Crystal	Space group	Case	Functional	Remark	Result	lab value
trigonal Mg1 O3 Zn2	P3m1	P = 12 GPa	PBE	-	hole effective mass (harmonic mean over directions) 0.678 m_e	-
cubic Fe1 H6 Mg1 Pb1	F-43m	P = 4 GPa	PBE	-	hole effective mass (harmonic mean over directions) 2.720 m_e	-
tetragonal S4 Se1 Zn5	I-4m2	-	PBEsol+D3(BJ)	-	hole effective mass (harmonic mean over directions) 0.381 m_e	-
rhombohedral Al2 La1 O6 Sc1	R32	-	PBEsol	-	hole effective mass (harmonic mean over directions) 0.986 m_e	-
tetragonal Ca2 O6 Sc1 Ta1	I4/m	-	PBE	doubtful	hole effective mass (harmonic mean over directions) 0.814 m_e	-
trigonal Al2 Ga1 N4 Y1	P3m1	in the unit cell of ScGaAl2N4	r2SCAN	-	hole effective mass (harmonic mean over directions) 0.802 m_e	-
Hf2ZrTiO8	P-42m	-4.5% biaxial strain in the (001) plane, other dimensions held	PBE	doubtful	hole effective mass (harmonic mean over directions) 3.402 m_e; energy relative to the unstrained structure 84.59 meV atom⁻¹	-
In5Ga3Se8	P3m1	-	r²SCAN+D3(BJ)	-	hole effective mass (harmonic mean over directions) 0.242 m_e	-
orthorhombic Ge2 Hf1 O8 Si1	Immm	-	PBE	-	hole effective mass (harmonic mean over directions) 1.656 m_e	-
tetragonal aluminum orthoniobate (AlNbO4)	I-4m2	-	r2SCAN	-	hole effective mass (harmonic mean over directions) 2.848 m_e	-
orthorhombic S2 Se1 Te1 Zn4	Pmm2	(010) biaxial strain, ε = -3%	TPSS	doubtful	hole effective mass (harmonic mean over directions) 0.308 m_e	-
rhombohedral Al1 Ga2 In1 S6	R3	-	PBEsol	-	hole effective mass (harmonic mean over directions) 0.607 m_e	-
cubic bismuth sesquioxide (Bi2O3)	Fd-3m	-	r²SCAN+D4	-	hole effective mass (harmonic mean over directions) 2.860 m_e	-
V2O5	Cm	on the lattice of Ta2O5	PBE	doubtful	hole effective mass (harmonic mean over directions) 1.636 m_e	-
monoclinic Cd6 Mg2 S3 Se5	Cm	under biaxial strain of +2% in the (001) plane, other dimensions fixed	r2SCAN	-	hole effective mass (harmonic mean over directions) 0.428 m_e; energy relative to the unstrained structure 7.058 meV atom⁻¹; average in-plane stress (tensile positive) 2.229 GPa	-
Ag2TeO3	C2/m	-	PBEsol	doubtful	hole effective mass (harmonic mean over directions) 1.096 m_e	-
trigonal lanthanum scandium oxide (LaScO3)	P3m1	-	PBE	-	hole effective mass (harmonic mean over directions) 1.928 m_e	-
monoclinic Nb1 O8 Ta1 Y2	C2	-	PW91	-	hole effective mass (harmonic mean over directions) 1.786 m_e	-
orthorhombic zirconium titanate (ZrTiO4)	Cmmm	-	PBEsol	-	hole effective mass (harmonic mean over directions) 1.983 m_e	-
CrF2	P21/c	+0.75% uniaxial strain along [100]	LAK	-	hole effective mass (harmonic mean over directions) 5.585 m_e; maximum local spin moment 3.746 μB	unstrained CrF2 (distorted rutile, P21/c): ordered moment 4 μB (for Cr)
monoclinic Al3 Ga1 In2 N6	Cm	uniaxially strained by +2.4% along [100], zero transverse strain	PBEsol	doubtful	hole effective mass (harmonic mean over directions) 0.542 m_e	-
monoclinic Al1 In2 N8 Sc5	P2	(001) biaxial strain, ε = -1.5%	PBEsol	-	hole effective mass (harmonic mean over directions) 0.522 m_e; energy relative to the unstrained structure 7.921 meV atom⁻¹; average in-plane stress (tensile positive) -7.492 GPa	-
orthorhombic F4 Mn1 Ni1	Cmmm	(001) biaxial strain, ε = +1%	PBEsol	doubtful	hole effective mass (harmonic mean over directions) 2.940 m_e	-
orthorhombic Ca2 Hg1 I2 Mg1 N2	Cmm2	-	MS2	doubtful	hole effective mass (harmonic mean over directions) 1.709 m_e	-
AlAsS2Se2	P-4	-	PBE+D3(BJ)	doubtful: the differences between the cells may be largely numerical noise or rounding	hole effective mass (harmonic mean over directions) 0.663 m_e	-
monoclinic silicon(IV) oxide (SiO2)	C2	-	optB88-vdW	doubtful	hole effective mass (harmonic mean over directions) 4.859 m_e	-
monoclinic Al4 Ga1 N6 Y1	Cm	(100) biaxial strain, ε = +4.5%	PBEsol	-	hole effective mass (harmonic mean over directions) 1.290 m_e; energy relative to the unstrained structure 35.86 meV atom⁻¹; average in-plane stress (tensile positive) 9.611 GPa	-
rhombohedral In2 N7 Sc4 Y1	R3m	-	PBEsol	-	hole effective mass (harmonic mean over directions) 0.398 m_e	-
monoclinic Mo4 S4 Se1 Te3	Cm	(100) biaxial strain, ε = +0.8%	GLLB-SC	doubtful: the gap is so narrow that the bands may be inverted	hole effective mass (harmonic mean over directions) 2.001 m_e	-
cubic perovskite barium metatitanate	-	+0.5% strain applied along the [110] axis	r2SCAN	doubtful	hole effective mass (harmonic mean over directions) 1.119 m_e	-
WMoS2Se2	P-6m2	-0.75% uniaxial strain along [1-100]	r²SCAN+D3(BJ)-ATM	-	hole effective mass (harmonic mean over directions) 0.798 m_e; energy relative to the unstrained structure 0.705 meV atom⁻¹; uniaxial stress (tension positive) -1.561 GPa	-
15R-ZnS	R3m	+2.25% shear strain between [1-100] and [0001]	BLYP	-	hole effective mass (harmonic mean over directions) 0.429 m_e; energy relative to the unstrained structure 0.985 meV atom⁻¹; shearing stress (τ) 0.616 GPa	unstrained ZnS (phase not stated): hole mass 0.57 m_e (weighted average)